DFT results

We ran r²SCAN+rVV10 on GeSbTe3 [P21/m] (at 2 GPa) and found that its lattice constant a is 7.015 Å, its cell parameter along the b axis is 4.062 Å, its lattice parameter c is 10.10 Å, its crystal density is 6.660 g/cm^3, its average distance from each atom to its closest neighbor is 2.863 Å and its shortest Te–X distance (X in the first shell) is 2.761 Å. When CIrSr2Zn [P4/mmm, No. 123] (using the Sr2IrAuC cell parameters) is calculated with GGA-PBEsol, the electronic DOS in a window of about ±0.2 eV centered on the Fermi energy is 0.485 states/eV per atom, the intraband plasma frequency ωp (isotropic average) is 4.535 eV, the Drude plasma frequency for light polarized in the basal plane is 3.475 eV, the ħω_p,c is 6.128 eV, the (ρλ)_avg over directions is 15.21 10⁻¹⁶ Ω m² and the basal-plane ρλ is 22.36 10⁻¹⁶ Ω m². We ran r²SCAN on HfN2Zn [I-42d, No. 122] and found that its heat of formation is -1.1 eV/atom. We ran HSE on Ba2MnSe6Ti [P-3m1, No. 164] (remark: not the ground state) and found that its electronic DOS in a window of about ±0.2 eV centered on the Fermi energy is 0.139 states/eV per atom, its spin polarization near EF is 85.65 % and its largest single-site spin moment (m_max) is 3.708 Bohr magnetons. We ran r²SCAN+rVV10 on Mn2NbTi [P4/mmm, No. 123] and found that its electronic DOS in a window of about ±0.2 eV centered on the Fermi energy is 0.547 states/eV per atom, its mean Fermi velocity ⟨vF⟩ is 4.721 10⁵ m/s, its spin polarization near EF is -51.43 % and its largest single-site spin moment (m_max) is 0.784 Bohr magnetons. When CsSbCl6 (cesium hexachloroantimonate) [R-3, No. 148] (biaxially strained by -1.2% in the (0001) plane) is calculated with HSE, the calculated bandgap energy is 3.3 eV. When Ag2CdSeSiTe3 [Cm, No. 8] is calculated with r²SCAN, the electron effective mass m* is 0.10 m0. We ran r²SCAN on Ba2FeTaO6 (barium iron tantalate) [Fm-3m, No. 225] (remark: not the ground state) and found that its heat of formation is -2.9 eV/atom. When BeCd3S4 [P-43m, No. 215] is calculated with r²SCAN, the average lattice thermal conductivity at 300 K is 7.915 W/mK and the direction-averaged lattice contribution to the thermal conductivity at 300 K with every element isotopically pure is 8.219 W/mK. When BaO (Fm-3m) is measured, the electronic permittivity is 3.9 (square of refractive index) and the refractive index is 1.98 (rock-salt, at 589 nm). We ran DFT-LDA on B1 barium oxide and found that its mean electronic dielectric constant ε∞ is 4.283, its long-wavelength index of refraction (isotropic average) is 2.070 and its birefringence Δn (ne − no) is 0.000. We ran OFR2 on AlIrTiW [F-43m, No. 216] (using the NbIrTiAl cell parameters) and found that its calculated bandgap energy is 0.0 eV. When Br2CaCl4CsIn [C2, No. 5] is calculated with r²SCAN, the electron effective mass m* is 0.85 m0. We ran r²SCAN on Rb4AlGa3Si2Ge2 [Imm2] (+2.4% uniaxial strain along [001], other dimensions held) and found that its min. optical phonon freq. at Γ (imag. as negative) is 45.45 cm⁻¹. When MoRu7 [P-6m2, No. 187] is calculated with SevenNet-0 (machine-learned potential), the V/N is 14 Å³ per atom. We ran optB86b-vdW on AgCu2Pt [Cmmm, No. 65] and found that its electronic DOS in a window of about ±0.2 eV centered on the Fermi energy is 0.301 states/eV per atom and its mean Fermi velocity ⟨vF⟩ is 7.490 10⁵ m/s. When CdI2-type hafnium ditelluride (under 1.5 GPa pressure) is calculated with HSE06+D3(BJ), the min. optical phonon freq. at Γ (imag. as negative) is 111.2 cm⁻¹.